First-principles data

Task: estimate the GGA-PBE result for murashkoite (iron monophosphide) ((001) plane strained biaxially by -0.5%).
Answer: longest P bond length in the first coordination shell 2.596 Å and out-of-plane strain ε_⊥ for the (001) orientation 0.324 %

Task: estimate the GGA-PBEsol result for In2Ga2P3Sb (Amm2) (+3% biaxial strain in the (010) plane).
Answer: longest P bond length in the first coordination shell 2.641 Å and out-of-plane strain ε_⊥ for the (010) orientation -1.711 %

Q: What does r2SCAN meta-GGA give for β-CrPO4 (Cmcm) (+1.5% biaxial strain in the (001) plane) (remark: not the ground state)?
A: The longest P bond length in the first coordination shell is 1.585 Å and the out-of-plane strain ε_⊥ for the (001) orientation is -1.196 %.

Q: What does r2SCAN meta-GGA give for TaPO₅ (C2/c) ((100) plane strained biaxially by -1.2%)?
A: The longest P bond length in the first coordination shell is 1.535 Å and the out-of-plane strain ε_⊥ for the (100) orientation is 0.220 %.

Q: What does PBE+D3(BJ) give for B2NP (Cmm2) (at 6 GPa)?
A: The longest P bond length in the first coordination shell is 1.839 Å and the (V − V_0)/V_0 is -13.27 %.

Task: estimate the GGA-PBEsol result for Ga₆P₃As₂Sb (Cm) ((010) plane strained biaxially by -1%).
Answer: longest P bond length in the first coordination shell 2.406 Å and out-of-plane strain ε_⊥ for the (010) orientation 0.578 %

Q: What does GGA-PBEsol give for Ga2NP (Cm) (+1% uniaxial strain along [100])?
A: The longest P bond length in the first coordination shell is 2.425 Å and the strain averaged over the two transverse directions is -0.241 %.

Task: estimate the GGA-PBEsol result for Ga₂AlP₃ (Cc) (+1.5% strain applied along the [001] axis).
Answer: longest P bond length in the first coordination shell 2.377 Å and strain averaged over the two transverse directions -0.354 %